Computed values

We ran GGA-PBEsol on SrCaS2 (#141) and found that its calculated energy gap is 2.23 eV. When cobalt substituting for manganese (Co_Mn) in Mn2Pd4SnSb (#166) (1 in 8) is calculated with GGA-PBEsol, the density of electronic states g(E) within roughly 0.4 eV on either side of the Fermi level is 0.557 states/eV per atom, the spin polarization near EF is -25.29 %, the net μ_spin per cell is 30.73 μ_B and the highest spin moment of any atom is 3.950 μ_B. We ran AM05 on a (001)-oriented film of Co5Ni2 (about 11 Å thick ({210} on the underlying cubic axes), with Ru for the outermost Co) and found that its calculated energy gap is 0.00 eV. We ran vdW-DF3-opt2 on W4S6TeSe (Pm) and found that its me* is 0.42 m_0. When a neutral iodine vacancy (V_I) (4-fold site) in Na2YAgI6 (#146) (30-atom cell, from the pure elements) is calculated with GGA-PBEsol, the E_f is 3.03 eV. We ran PET-OMAD-S (machine-learned potential) on Mg2GeSiN4 (#31) (remark: without LO-TO splitting) and found that its maximum zone-center phonon frequency (no LO-TO splitting) is 847 cm-1. When a neutral silicon vacancy (Vac_Si) (next to 4 Si, 2 Ta and 2 V) in TiTa2VSi8 (#5) (36-atom cell) is calculated with r2SCAN+rVV10, the density of electronic states g(E) within roughly 0.4 eV on either side of the Fermi level is 0.381 states/eV per atom. We ran PBEsol+DMFT on manganese substituting for tungsten (Mn_W) in hexagonal WO3 (#191) (16.7% Mn) and found that its largest paramagnetic-state d-shell local moment at long times is 2.420 μ_B and its largest instantaneous d-electron local moment is 2.785 μ_B.